Calculated properties

We ran GGA-PBEsol on Ge2SiC in R3m, no. 160 and found that its D(E) averaged from about 0.2 eV below to about 0.2 eV above EF is 0.143 states/eV per atom.
We ran GGA-PBE on the Ca-Hg compound Ca3Hg2 in P4/mbm, no. 127 and found that its D(E) averaged from about 0.2 eV below to about 0.2 eV above EF is 0.790 states/eV per atom.
When the (100) surface of HfTiGeSi3 in C2 (6.4 Å film) is calculated with GGA-PBE, the D(E) averaged from about 0.2 eV below to about 0.2 eV above EF is 0.568 states/eV per atom.
We ran GGA-PBEsol on the (100) facet of MnVP2 (manganese vanadium phosphide) in Pmn21, no. 31 (9.2 Å thin film) (remark: doubtful) and found that its D(E) averaged from about 0.2 eV below to about 0.2 eV above EF is 0.856 states/eV per atom.